Computed values

gaseous SbH(NHMe)2, name: hydridobis(methylamido)antimony
functional: ωB97M-V//ωB97X-D3(BJ)
remark: not checked against measurements; the ion is at best metastable
adiabatic electron affinity EA_ad: -0.28 eV
anion VDE: 1.01 eV

Si dangling bond (backed by three Si) with added NH2 near the interface of HfO2 on Si(001), interface 1 (HfO$_{2}$ on the upper Si(001) face), 0.6 Å into the Si
functional: HSE06
remark: one site in one model; a nearby site is lower; a lower state of another sort isn't counted; the site was built around H, so may be tight; a lower structure may be missing; the passivant also bonds to other atoms; not checked against measurements
binding energy (positive if bound) relative to a free NH2 radical (Fermi level at the VBM of Si): 3.13 eV

OSG (SiCOH) with one methyl group per Si atom (modeled as Si$_{22}$C$_{22}$O$_{33}$H$_{66}$), one CO molecule, deepest energy well in a single cell, centered 2.07 Å from the closest atom of the undisturbed matrix, with a closest contact of 2.52 Å between O and H
functional: r2SCAN+rVV10
remark: not checked against measurements; the glass is a bond-switching model
dissolution energy (referenced to the free gas, negative if favorable): -0.20 eV
zero-point energy (ZPE) contribution to the energy of solution: 0.03 eV

bare Ru(0001) surface, O atom (in ClMoO2; bonded to Mo, and to Ru of the surface; one of 2 alike) of the adsorbed product of the step MoO2Cl2 → MoO2Cl* + Cl*, surface coverage 0.99 nm⁻²
functional: PBEsol ΔSCF on r2SCAN+rVV10 geometries
remark: not checked against measurements; the product may have lower forms
O 1s core-electron binding energy shift (ΔCEBE) relative to O bound to Mo in an isolated MoO$_{2}$Cl$_{2}$ molecule once the adsorbate-free substrate's work function is added: -3.09 eV

[CoF(OH)(H$_{2}$O)$_{4}$]⁺ in aqueous solution, S = 0 state in an octahedral environment
functional: ωB97M-V/SMD//B3LYP-D4 with no outer waters
WBI(Co–F): 0.43
Wiberg index for the cobalt–hydroxide bond: 0.60
WBI_min(Co–OH2): 0.23
max Wiberg BO for Co–aqua bonds: 0.33

In-Ga-Zn oxide (amorphous, 4:2:3 metal atomic ratio), O atom (bonded to 2 In and 1 Ga; 3.89 Å from the defect) at an O vacancy (charge +2; the missing O was bonded to 1 In, 1 Ga and 2 Zn; nearest metals Zn at 2.1 Å, In at 2.5 Å, Ga at 2.6 Å, Zn at 2.7 Å and Zn at 3.5 Å)
functional: LAK on r2SCAN geometries
remark: such values missed their lab check; a learned potential made the glass; includes a lasting rearrangement of the glass
C_Q(¹⁷O): 3.61 MHz

orthorhombic Pd$_{2}$NiTe$_{2}$ (#72), relaxed using the r2SCAN functional, c the shortest axis and b the longest
functional: r2SCAN + Boltzmann transport with a constant mean free path
remark: this method missed its lab check; the mean Hall coefficient's sign depends on the scattering that is assumed; the bands' parts of the mean Hall coefficient nearly cancel, so unequal scattering could change even its sign
ordinary Hall coefficient for B ∥ a and ω$_{cτ}$ ≪ 1 at 295 K (R$_{H}$ < 0 for electrons): 2.51 ×10⁻¹⁰ m³/C
normal Hall coefficient at 295 K (low field along b, negative for n-type conduction): -3.81 ×10⁻¹⁰ m³/C
low-field ordinary Hall coefficient R$_{H}$ at 295 K for B ∥ c: -1.48 ×10⁻¹⁰ m³/C
direction-averaged ordinary low-field Hall coefficient R$_{H}$ at 295 K (negative for electrons): -0.926 ×10⁻¹⁰ m³/C

polar orthorhombic (Pca21) ZrO2 with Sr on 3.12% of the cation sites and W on 3.12% of the cation sites, stress-free, one quasi-random Zr30SrWO64 cell, single domain, axis 1 the long one and 3 along the polarization as counted from fluorite
functional: PBEsol
remark: not checked against measurements
piezoelectric stress coefficient e$_{33}$: -1.71 C m⁻²
piezoelectric stress coefficient e$_{31}$: -2.06 C m⁻²
piezoelectric stress coefficient e$_{32}$: -1.84 C m⁻²
piezoelectric stress coefficient e$_{15}$: -0.29 C m⁻²
piezoelectric stress coefficient e$_{24}$: 0.81 C m⁻²